Simulation summary

- RuSb(010) (space group Pnma), 3.8 Å film: PET-OMat-S (machine-learned potential) surface energy per unit area 0.84 J/m2
- TlCrOsO6(11-20) (space group P312), 5.1 Å film: HISS (remark: doubtful: it includes the strain energy of another functional's geometry) surface energy per unit area -0.28 J/m2